| Crystal | Symmetry | Case | Method | Remark | Result |
|---|---|---|---|---|---|
| YGaAl2N4 | P3m1, No. 156 | - | MACE-MPA-0 (machine-learned potential) | - | V/N 12.7 Å3/atom |
| Sn6S5Se | P-3m1, No. 164 | - | MACE-MPA-0 (machine-learned potential) | - | V/N 25.6 Å3/atom |
| Co2NiSi6 | I4/mmm, No. 139 | ε_biax = -1.2% in the (001) plane | PBE | without LO-TO splitting | highest optical phonon frequency at Γ 392 cm⁻¹ |
| Sc2InBN4 | P2/m, No. 10 | - | PBE | - | hole effective mass (harmonic mean over directions) 0.620 m0 |
| MnZn3 | P-6m2 | - | LDA | not the ground state | magnetization M 0.31 μB/atom |
| B3Al3P5As | Pmm2, No. 25 | - | r2SCAN | doubtful: it includes the strain energy of another functional's geometry | heat of formation -0.30 eV atom⁻¹ |
| LiAgIn2S4 | I-4 | on the lattice of LiAgIn2Se4 | PBEsol | - | mean nearest-neighbour distance 2.560 Å; average nearest-neighbor distance at the 4-coordinate S site 2.584 Å |
| Mg3HgO4 | P2/m, No. 10 | - | SevenNet-0 (machine-learned potential) | - | V/N 11.1 Å3/atom |